{"formula": "Ba₂CaCu₂MoO₈", "sg": "P4/mmm", "xc": "r²SCAN+U", "mean atoms-in-molecules (AIM) basin volume for Ba [Å³]": 21.9, "mean atoms-in-molecules (AIM) basin volume for Ca [Å³]": 11.1, "mean atoms-in-molecules (AIM) basin volume for Cu [Å³]": 10.3, "mean atoms-in-molecules (AIM) basin volume for Mo [Å³]": 8.4, "mean atoms-in-molecules (AIM) basin volume for O [Å³]": 12.5}
{"formula": "Sc₆P₂S₃", "sg": "C2/m", "xc": "r2SCAN meta-GGA", "remark": "metallic, and in good metals electrons carry most of the heat", "Pugh ratio (K/G)": 1.54, "vl [km/s]": 7.10, "transverse sound velocity [km/s]": 4.19, "mean sound velocity vm [km/s]": 4.64, "Debye temperature (ΘD) [K]": 516, "κph,min [W m⁻¹ K⁻¹]": 1.2}
{"formula": "strontium europium iodide SrEu₂I₆", "sg": "P3̄1m", "xc": "r²SCAN+rVV10 shifted to the HSE06 gap", "static refractive index n(0)": 1.83, "optical permittivity ε_opt": 3.36, "refractive index at 589 nm": 1.88, "birefringence Δn at long wavelengths": 0.023, "double refraction for 589 nm light": 0.030, "νd": 24}
{"formula": "Ba2Au6ZnAl", "sg": "R-3m", "xc": "r2SCAN meta-GGA", "product of resistivity and electron mean free path along the least favourable axis [×10⁻¹⁶ Ω m²]": 30.4}
{"formula": "C₂₂H₂₄Cd₂N₆O₁₄", "sg": "P1̄", "xc": "r²SCAN+rVV10", "hole density-of-states effective mass [m₀]": 13, "effective density of states for holes at T = 300 K [cm⁻³]": 1.2e+21, "energy spacing of the two uppermost valence bands [eV]": 0.03}
{"formula": "cesium telluride Cs₂Te₂", "sg": "Pbam", "xc": "r²SCAN+rVV10", "bulk modulus K [GPa]": 16}
{"formula": "Cr-Co-Zn compound Cr₂Co₃Zn", "sg": "P4/mmm", "xc": "r2SCAN meta-GGA", "first-neighbor distance r(Cr–Co) [angstrom]": 2.39, "first-neighbor distance r(Co–Zn) [angstrom]": 2.53}
{"formula": "Y6PdSe5", "sg": "C2/m", "xc": "r2SCAN meta-GGA", "4d-projected electron count per Y site in the occupied bands": 2.1, "4d-projected electron count per Pd site in the occupied bands": 9.2, "barycentre of the filled part of the Pd 4d band referenced to the Fermi energy [eV]": -3.61, "4p-projected electron count per Se site in the occupied bands": 4.6, "barycentre of the filled part of the Se 4p band referenced to the Fermi energy [eV]": -4.90}